Computed values

1. K2 Mg1 Sb1 (P4/nmm, #129), wavelength: 555, thickness: 200: PBEsol, from the optical spectrum ħω_p (Drude) 2.21 eV
2. B1 Pd5 (P2_1/c, #14): r2SCAN, from the optical spectrum ħω_p (Drude) 4.95 eV
3. Mg3 N3 O1 W1 (Pm-3m, #221): r2SCAN, from the optical spectrum ħω_p (Drude) 5.07 eV
4. Hf1 N4 Sc3 (Cmmm, #65): r2SCAN+rVV10, from the optical spectrum ħω_p (Drude) 5.20 eV
5. Ba1 Pd1 (P6_3/mmc, #194): r2SCAN, from the optical spectrum ħω_p (Drude) 2.03 eV
6. BeB4 (beryllium tetraboride) (I4/m, #87): r2SCAN, from the optical spectrum ħω_p (Drude) 13.52 eV
7. Ca2YP2 (P-3m1): r2SCAN, from the optical spectrum ħω_p (Drude) 1.87 eV
8. Au1 O1 Y3 (Cmcm, #63): r2SCAN, from the optical spectrum ħω_p (Drude) 2.49 eV
9. Sc2 Te1 (Pnma, #62): r2SCAN, from the optical spectrum ħω_p (Drude) 1.50 eV
10. Tb3ThC2 (R-3m): r2SCAN, from the optical spectrum ħω_p (Drude) 2.90 eV
11. C3 Cl7 F1 Hf4 V3 (P3m1, #156): r2SCAN, from the optical spectrum ħω_p (Drude) 1.57 eV
12. Dy1 Hf3 Ir2 (Pmc2_1, #26): r2SCAN, from the optical spectrum ħω_p (Drude) 2.54 eV